Computed values

With DFT (r2SCAN), we obtain for Y$_2$PdGa$_7$ in #99 a cell volume per atom of 18.8 Å³ per atom.
Calculations on Rb3CuCd2F9 in C2/m with hybrid DFT (HSE06) yield a calculated energy band gap of 4.04 eV.
With r²SCAN+rVV10, we obtain for Cs2RbP2 in C2/c a saturation magnetization of 0.063 T and a P(E$_F$) of -100 %.
Calculations on FrIrCl6 in R-3m with r²SCAN+rVV10 yield a magnetization M of 0.25 Bohr magnetons per atom.
Calculations on Ca$_2$Au$_3$Sn in #25 with DFT (r2SCAN) yield a K$_0$ of 63 GPa.
Calculations on Au$_8$InGa$_2$ in #12 with DFT (r2SCAN) yield an electronic density of states N(E$_F$) with SO coupling of 0.24 per eV per atom.
Calculations on C$_{10}$H$_{12}$Cl$_2$CuO$_6$ in #15 with r²SCAN+rVV10 yield a number of electrons in occupied 2p states per O atom of 4.7, a centre of gravity of the occupied O 2p states with respect to the top of the valence band of -4.75 eV, a number of electrons in occupied 3p states per Cl atom of 5.0 and a centre of gravity of the occupied Cl 3p states with respect to the top of the valence band of -3.76 eV.
Calculations on Ba$_2$In$_2$As$_3$ in #12 with r²SCAN+rVV10 yield a shortest In–As distance of 2.60 Å and a shortest Ba–As distance of 3.26 Å.
Calculations on Sc2FeSnC in P4/mmm with DFT (r2SCAN) yield a CIELAB lightness L* of 72, a redness (a*) of -1, a CIE 1976 b* coordinate of 0.00 and a C* value in CIELAB color space of 1.
Calculations on ZrRuGa in #189 with DFT (r2SCAN) yield a number of electrons in occupied 4p states per Ga atom of 2.3 and a barycentre of the filled part of the Ga 4p band referenced to the Fermi energy of -2.74 eV.
With r²SCAN+rVV10, we obtain for Mg$_3$PoSe$_2$ in #9 a Po-site V$_{zz}$ of -6.16 ×10²¹ V/m² and a Po-site field-gradient asymmetry parameter of 0.43.
With DFT (r2SCAN), we obtain for AgMn$_2$Se$_4$ in #227 a saturation magnetization of 0.52 T and a P(E$_F$) of 100 %.